{"formula": "LiCa2Al", "sg": "Fm-3m, #225", "xc": "r²SCAN", "plasma energy [eV]": 2.78, "Fermi-surface rms average of v_F [×10⁵ m/s]": 3.38, "resistivity–mean free path product (ρλ) [×10⁻¹⁶ Ω m²]": 24.3}
{"formula": "PdPtBi2", "sg": "P-3m1, #164", "xc": "r²SCAN", "shortest Pd–Pt bond length [Å]": 2.82, "shortest Pt–Bi bond length [Å]": 2.85}
{"formula": "ScAu", "sg": "Pnma", "xc": "r²SCAN", "average volume of scandium atoms by Bader partitioning [Å3]": 11.4, "average volume of gold atoms by Bader partitioning [Å3]": 28.7}
{"formula": "RaAlSi5O2N7", "sg": "P1, #1", "xc": "r²SCAN", "formation energy per atom [eV atom⁻¹]": -1.77}
{"formula": "W2Al", "sg": "P-3m1, #164", "xc": "r²SCAN", "atomic volume [Å³/atom]": 15.5}
{"formula": "perovskite Sc3AlN", "xc": "r²SCAN", "shortest Sc–N bond length [Å]": 2.20, "shortest Sc–Al bond length [Å]": 3.11}
{"formula": "TaSeS", "sg": "P3m1, #156", "xc": "r2SCAN+rVV10", "volume-normalized absorption cross section of a small nanosphere in water (400–700 nm) [μm²/μm³]": 25, "volume-normalized absorption cross section of a small nanosphere in water (700–1350 nm) [μm²/μm³]": 6.0}
{"formula": "Ag2C2O5", "sg": "P1, #1", "xc": "r²SCAN", "atomic volume [Å³/atom]": 12.2}